Calculated properties

compound, space group, case, theory, remark, result
adsorbate-free Ir(111), -, "band of the Ir-H stretch of IrH bonded to 9 Ir (one mode per cell) at the reacting site before the step Me* + H* → CH4 (earlier: CH4 dissociates at a bond to H), 1.0 nm² cell", rev-vdW-DF2, -, mean length of the stretching bonds 1.606 Å
"AlAs:Zn (F-43m, N_Zn = 6.8×10²⁰ cm⁻³, 3.12% of Al sites)", -, "periodic array of neutral dopants, at the undoped r2SCAN lattice", r2SCAN meta-GGA, not checked against measurements, change from spin-orbit coupling in the Fermi level's depth in the band (undoped host with as many holes in rigid bands) 0.077 eV
"free-standing Hf₀.₅Zr₀.₅O₂ slab (parent phase: monoclinic P21/c, orientation: (001), cation layers: 6)", -, "Hf and Zr in alternate planes, 2×1 cell, bare, doped with 1 Mg for Hf and 1 O vacancy per 53 Å² cell, dopants in the second cation layer at the face with the lower vacuum level before doping", one-shot HSE06 on r²SCAN+rVV10 orbitals and geometries, the same calculation in r2SCAN+rVV10 missed its lab check, segregation energy from the film's middle (negative if favorable) -0.691 eV per Mg
elementary step H₂* + F* ⟶ HF* + H* on F-precovered Ru(0001) at 11.8 F per nm², -, 1.02 nm² cell, optB88-vdW//rev-vdW-DF2, the same calculation in rev-vdW-DF2 missed its lab check on clean surfaces' barriers; it binds differently on the clean surface, "energy of the transition state less that on the clean surface, both relative to the gas 1.63 eV"
"O-doped AlN (P63mc, 2.78% of N sites substituted, 1.3×10²¹ cm⁻³)", -, "periodic array of neutral dopants, at the undoped r2SCAN lattice, no spin-orbit coupling", TASK on r²SCAN geometries, not checked against measurements, Fermi level above the conduction band edge (undoped host with as many electrons in rigid bands) 0.830 eV; density of states at the Fermi level (undoped host with as many electrons in rigid bands) 8.9e+21 per eV per cm³
α-quartz GeO₂, -, "Ge-site B, charge -1, C2 symmetry, local vibrational mode: the 3rd highest of 4, in a phonon gap", r2SCAN meta-GGA, "its lab check passed, but had no case like this", harmonic wavenumber 777 cm-1; harmonic wavenumber (¹⁰B in place of ¹¹B at the defect's B) 789 cm-1
monoclinic HfO₂, P2₁/c, "complex formed by H at an interstitial site and a vacant O site, on the O site with 3 Hf neighbours at a mean 2.08 Å, net spin 0 μB at charge +3 and 1 μB at charge +2", DD-r²SCAN, one charge is never the lowest (negative U); the pair isn't bound at some charges, transition level above valence band (+3/+2) 3.95 eV; transition level below conduction band (+3/+2) 2.63 eV
2H-MoSe₂, P6₃/mmc, Mo-site Sr, G0W0 from r²SCAN + r²SCAN+rVV10 relaxation energies, not converged with the cell's size; not checked against measurements, transition level above valence band (0/-1) 0.11 eV
the gas-phase protolysis BBr3 + CH3C(O)OH → BBr2OC(CH3)(O) + HBr, -, -, r²SCAN-D4//ωB97X-D3(BJ), the same calculation in ωB97M-V missed its lab check on activation energies; the saddle lies below the separated products, "activation enthalpy at 298 K (from separated reactants, singlet path) -37.2 kJ/mol"
aqueous oxidation of the Ge-Ge bond of GeH3-GeH3 (a cluster model of germanium) by H2O2 with F⁻, -, "3 further explicit waters, etchant at 1 mol/L, its parts already together, one-step oxidation", PBE0-D3(BJ)/SMD//B3LYP-D4, this method missed its lab check; the change with temperature is unreliable; ωB97M-V's barriers for Ge and SiGe are far above those from measured etch rates, "log10 of the Eyring rate per bond in s⁻¹ (80 °C, 1 mol/L of preassociated etchant) -11.1"
clean GaN(10-10) surface, -, "O atom (bonded to H and C; donating an H bond to N) of intact adsorbed acetylacetone (enol), coverage 1.01 per nm²", PBEsol ΔSCF on r²SCAN+rVV10 geometries, "not checked against measurements; at best metastable, as a reacted form is lower", core-level O 1s binding-energy shift (relative to O bonded to H and C in gaseous Hacac) -2.11 eV
"fluorinated β-Ga2O3(010), with 11.6 F per nm²", -, "reaction Ga(en)* + 3 F* → Ga vacancy + GaF3(en)(g) (en = ethylenediamine) at a top Ga atom (originally bonded to 3 F and 2 O), 1.37 nm² cell", HSE06-D3(BJ)//r²SCAN+rVV10, "not checked against measurements; the surface is metastable, as it has a lower form", desorption energy of the etch product 5.56 eV
gaseous Fe(CO)4(PH3), -, name: tetracarbonyl(phosphine)iron, G0W0@ωB97X-D3(BJ)//ωB97X-D3(BJ), not checked against measurements, "binding energy of occupied level 1 (counted from the highest, with levels of like energy grouped) 7.8 eV; binding energy of occupied level 2 (counted from the highest, with levels of like energy grouped) 9.1 eV; binding energy of occupied level 3 (counted from the highest, with levels of like energy grouped) 12.0 eV; binding energy of occupied level 4 (counted from the highest, with levels of like energy grouped) 14.3 eV; binding energy of occupied level 5 (counted from the highest, with levels of like energy grouped) 14.3 eV; binding energy of occupied level 6 (counted from the highest, with levels of like energy grouped) 14.8 eV"
gas-phase insertion Mo((CH3)3CN)2Cl2 + SiH2 → Mo((CH3)3CN)2(SiH2Cl)Cl, -, -, r²SCAN-D4//ωB97X-D3(BJ), the same calculation in ωB97M-V missed its lab check on transition metals' reaction enthalpies, reaction enthalpy at 298 K -237.0 kJ/mol
Ga-Zn-O in the amorphous phase (Ga:Zn at. ratio 1:5), -, "O atom (bonded to 4 Zn; 3.44 Å from the defect) at interstitial H (charge -1; as H on metal; nearest metals Zn at 1.7 Å, Zn at 1.8 Å, Zn at 2.9 Å, Zn at 3.0 Å and Ga at 3.1 Å)", LAK on r²SCAN geometries, such values missed their lab check; a learned potential made the glass; usually not the lowest form at this charge, quadrupole coupling C_Q of ¹⁷O 2.45 MHz
CH₂CHC(ads) → CHCHC(ads) + H(ads) on Si-terminated Mo₅Si₃(110), -, -, harmonic transition-state theory on optB88-vdW//rev-vdW-DF2, the same calculation in rev-vdW-DF2 missed its lab check on barriers, "log10 of the forward rate constant in s⁻¹ (200 °C) -0.8; log10 of the forward rate constant in s⁻¹ (300 °C) 1.7; log10 of the forward rate constant in s⁻¹ (400 °C) 3.4; log10 of the backward rate constant in s⁻¹ (300 °C, per site at unit coverages) 2.9"
aqueous Ga–N oxidation reaction between Br₂ and the GaCl₂(H₂O)–NH₂ molecular cluster model of GaN, -, "3 further explicit waters, etchant at 1 mol/L, multistep oxidation", ωB97M-V/SMD//B3LYP-D4, "this method missed its lab check; a lower path may exist; rough, as its top isn't a saddle; the metal has fewer neighbors than in many solids, so may react far more easily than its film; the metal may hold too few waters; ωB97M-V's barriers on metals are below measured ones", "Gibbs energy barrier at 25 °C (largest rise from the reactants or any minimum reached first) 87.2 kJ/mol; log10 of the Eyring rate per bond in s⁻¹ (25 °C, 1 mol/L of etchant) -2.5"
rutile SnO2, P42/mnm, "Cu on Sn's site, charge 0, spin 3/2, about C2v symmetry, nucleus: O with 1 Cu at 1.92 Å and 2 Sn at 2.05 Å, 1.92 Å from the atom with the most spin", HSE06 hybrid DFT, the ground state is unsure, isotropic ¹⁷O hyperfine coupling a -27.3 MHz; axial ¹⁷O hyperfine coupling b (A∥ = a + 2b) -9.31 MHz; quadrupole coupling eQVzz/h of ¹⁷O 7.86 MHz; field-gradient asymmetry η 0.32; net spin on the atom (in its Voronoi cell) 0.162 electrons; net s spin on the atom (in its PAW sphere) 0.011 electrons
ZrHfO₄, Cmmm, "Hf-site Li, in the growth that favours it most, with chemical potentials relative to the elements of -2.77 eV for Li and -9.21 eV for Hf", r²SCAN with HSE06 band edges, the host itself is unstable; the chemical potentials are unsure; not checked against measurements, formation energy with Fermi level at valence band top (charge 0) 5.32 eV; formation energy with Fermi level at valence band top (charge -3) 8.36 eV; formation energy with Fermi level in mid gap 0.42 eV
a-InGaZnO (In:Ga:Zn = 2:1:1), -, "mean spectrum of 8 random O atoms, defect-free, quenched sample 5, 1 eV broadening, energy scale calibrated to ZnO's measured peak", r²SCAN with half a core hole, not checked against measurements; a learned potential made the glass, peak cross-section of the O K-edge absorption (1st of 2 peaks) 0.94 Mb; peak cross-section of the O K-edge absorption (2nd of 2 peaks) 0.99 Mb
one Ni adatom on monolayer MoS₂ stretched biaxially by 3%, -, -, transition-state theory on r²SCAN+rVV10, this method missed its lab check on barriers, rate per path of hopping in the easiest direction (25 °C) 0.074 s⁻¹; rate per path of hopping in the easiest direction (100 °C) 44 s⁻¹; rate per path of hopping in the easiest direction (250 °C) 64000 s⁻¹; rate per path of hopping in the easiest direction (400 °C) 3.6e+06 s⁻¹
hexagonal La2O3, P-3m1, "Hf on La's site next to interstitial H, charge -1, spin 1/2, about Cs symmetry, nucleus: La with 7 O at 2.34 to 2.76 Å, 3.75 Å from the atom with the most spin", r²SCAN on HSE06 geometries, "a lower, rearranged state exists; the cell is far too small for this state", net spin on the atom (in its Voronoi cell) 0.084 electrons
"O-covered Ag(100) at a coverage of 3.0 O atoms/nm², starting from the clean surface", -, 1.33 nm² cell, r²SCAN+rVV10, -, mean Bader charge (added O bonded to 4 Ag) -1.00 e; mean O-Ag bond length (added O bonded to 4 Ag) 2.216 Å
the reaction CH2CHCHCH2* + O* → CH2CHCHCH* + OH* on Rh(100), -, -, RPBE//rev-vdW-DF2, not checked against measurements, reaction energy (each species adsorbed separately) -0.02 eV
(101) surface of α-cristobalite SiO₂ with 4.9 Q³ silanols/nm², -, "band of the O-H stretch of weakly hydrogen-bonded OH bonded to Si (the lower in wavenumber of 2 such; one mode per cell) at the reacting site before the step Hf-O-H* + TiCl4 → Hf-O-TiCl3* + HCl (earlier: HfCl4 binds at O-H and loses Cl as HCl, then H2O replaces the grafted group's Cl with OH, releasing HCl (three times)), 1.6 nm² cell", DFT (PBEsol), such values missed their lab check in r2SCAN+rVV10, harmonic wavenumber 3479 cm-1
4H-SiC, -, "complex formed by a vacant C site and a Si antisite on the C site, on the hexagonal site of C and the quasi-cubic site of C, net spin 1 μB at charge +1 and 0 μB at charge 0, in a metastable form at charge +1", HISS, -, mass-weighted displacement ΔQ between the charge states (+1/0) 1.96 amu^½ Å; largest displacement of an atom between the charge states (+1/0) 0.22 Å
Co interstitial in a-Al₃O₃N, -, "charge 0, mean over cells' lowest sites", DD-PBE0 on r²SCAN geometries, not checked against measurements; a learned potential made the glass, solution energy (against a free Co atom) -0.75 eV
the product complex of the gas-phase abstraction MoO2F2 + SiCl3 → MoO2F + SiCl3F, -, doublet, PBE0-D3(BJ)//ωB97X-D3(BJ), not checked against measurements, enthalpy at 298 K relative to the separated reactants -94.6 kJ/mol
substitutional N_O defect at the (010) 180° domain wall of Pca2_1 HfO₂, -, "with the tetragonal pattern reversed and the polar layers in register, which is locally Pbca, at -2% biaxial strain across the polar axis, charge -1, defect at (0.25, 0.75, 0.25) of the non-polar parent's cell, 3-fold O site, one defect per 52 Å² of wall", r²SCAN+rVV10, "not checked against measurements; uncorrected for its images' field, which can attract the wall", binding energy to the wall (positive if they attract) 0.034 eV; size of its energy difference between the two domains 0.000 eV
β-Si₃N₄, -, "complex formed by Si-site Ti and Si-site P, charge 0, spin 1/2, about C1 symmetry, nucleus: Ti with 4 N at 1.91 to 1.98 Å, part of the defect and with the most spin", HSE06 hybrid DFT, "transition-metal guests' couplings missed their lab check; much of the isotropic part may be the PAW potential's error; the orbital term is left out, and may be large", principal ⁴⁷Ti hyperfine value (smallest in size) 3.29 MHz; principal ⁴⁷Ti hyperfine value (middle in size) 38.1 MHz; principal ⁴⁷Ti hyperfine value (largest in size) 53.3 MHz; core-polarization part of the isotropic ⁴⁷Ti hyperfine coupling 51.8 MHz
a-InGaZnO (In:Ga:Zn = 5:1:6), -, "O atom (bonded to 4 In; 3.09 Å from the defect) at an O vacancy holding one H (charge +1; as H on metal; the missing O was bonded to 2 In and 2 Zn; nearest metals Zn at 1.7 Å, In at 2.0 Å, In at 2.6 Å, Zn at 2.8 Å and Zn at 3.0 Å)", HSE06 on r²SCAN geometries, "such values missed their lab check; a learned potential made the glass; the sign means little, as η is near 1", quadrupole coupling C_Q of ¹⁷O -2.10 MHz
Bi_BV_N centre in freestanding single-layer hexagonal BN, -, -, rev-vdW-DF2, depends on the cell's size; not checked against measurements, binding energy (positive if they attract) (between neutral defects) 3.63 eV